Computed values

Compound	Case	Method	Remark	¹⁷O a_iso [MHz]	Smallest-magnitude principal value of the ¹⁷O hyperfine tensor [MHz]	Intermediate-magnitude principal value of the ¹⁷O hyperfine tensor [MHz]	Principal ¹⁷O hyperfine coupling constant of largest magnitude [MHz]
non-crystalline InGaZnO4 formed by cooling at 270 kelvin per picosecond	O atom (neighbours Ga at 1.84 Å (which has 3 O), Ga at 1.89 Å (4 O), In at 2.19 Å (5 O); 2.79 Å from the defect) at an O vacancy (charge +1; the missing O was bonded to 1 In, 1 Ga and 2 Zn; nearest metals Ga at 1.8 Å, In at 2.1 Å, Zn at 2.3 Å, Zn at 2.5 Å and In at 3.6 Å)	r²SCAN	not checked against measurements; a learned potential made the glass; this form is never the stable one in HSE06	-62.8	-53.9	-54.4	-80.1